{"compound": "rhombohedral ordered PbS₀.₅Se₀.₅", "space_group": "No. 166", "system": "(10-10) in-plane biaxial strain of +1.2%", "method": "PET-OMAD-S (machine-learned potential)", "energy relative to the unstrained cell [meV/atom]": 1.579, "mean in-plane stress, positive in tension [GPa]": 0.763}
{"compound": "rhombohedral Pb₂ZrSnO₆", "space_group": "No. 160", "system": "(0001) in-plane biaxial strain of +1.6%", "method": "MACE-MPA-0 (machine-learned potential)", "volume [Å³ per atom]": 15.1}
{"compound": "rhombohedral ordered Mg₀.₄Zn₀.₆O", "space_group": "No. 160", "system": "uniaxial [0001] strain of -3%", "method": "GGA-PBE", "lattice constant a [Å]": 3.295, "lattice constant c [Å]": 38.60, "density [g/cm³]": 4.458, "mean distance to the nearest neighbour [Å]": 1.980, "shortest distance from Mg to its first shell of neighbours [Å]": 1.974, "longest distance from Mg to its first shell of neighbours [Å]": 1.982}
{"compound": "cubic Pd₃Fe", "space_group": "No. 221", "system": "cell parameters taken from Ni₃Fe", "method": "GGA-PBE", "elastic Debye temperature [K]": 516.9}